Computed values

compound; space group; method; energy of formation [eV/atom]
Ni8Al4BiSb3; Cm, No. 8; optB88-vdW; -0.21